{"compound": "otherwise bare In₂O₃(111) slab in the bixbyite structure carrying 10.1 adsorbed HCl per nm²", "system": "surface unit cell of 1.78 nm²", "method": "r2SCAN+rVV10", "remark": "a rebuilt layer, which a real surface needn't reach; from a provisional projection", "average O-In back-bond ICOHP before surface modification (bonds that stay intact, surface O that receives 1 added H) [eV]": -3.91, "final-state average ICOHP of the unbroken back bonds to In of surface O atoms having 1 added H neighbors [eV]": -3.09}